V₂ReS₆ [Cm, monoclinic] ([010] axis strained by +1.5%, remaining dimensions unchanged) was studied in r2SCAN+D3(BJ), where its average nearest-neighbor distance ⟨d_NN⟩ equals 2.339 angstrom, its distance from vanadium to the closest atom in its first coordination shell equals 2.333 angstrom and its maximum first-shell bond length around vanadium equals 2.348 angstrom. Ni₂Cu₄Al [R3m, rhombohedral] was studied in DFT (r2SCAN), where its average DOS within approximately ±0.2 eV of the Fermi level equals 0.600 states/eV per atom and its max. atomic spin moment m_s equals 0.472 Bohr magnetons. SnMoS₂Te₂ [P6̄m2, hexagonal] was studied in PBEsol+DMFT, where its calculated E_gap equals 0.00 eV. Within hybrid DFT (HSE06), Pb₃ZrTiRuO₉ [Amm2, orthorhombic] is found to have an average DOS within approximately ±0.4 eV of the Fermi level of 0.063 states/eV per atom, a near-E_F spin polarization of -99.99 % and a max. atomic spin moment m_s of 1.251 Bohr magnetons. Within r2SCAN-L, Ca₂FePbO₆ [I4/m, tetragonal] (remark: not the ground state) is found to have a magnetic moment of 0.21 μB/atom. FeWP₂ [P6̄m2, hexagonal] was studied in LAK (remark: doubtful: the average over energy may be far from the value at the Fermi level itself, and can even change the other way), where its average DOS within approximately ±0.4 eV of the Fermi level equals 0.568 states/eV per atom. CaMgC2N4 [R-3m] was studied in PET-OMat-S (machine-learned potential), where its frequency of the lowest Γ-point optical mode (negative values denote imaginary frequencies) equals 38.95 cm-1. Zn5Ir6Al [Immm] was studied in DFT (r2SCAN), where its average DOS within approximately ±0.4 eV of the Fermi level equals 0.658 states/eV per atom.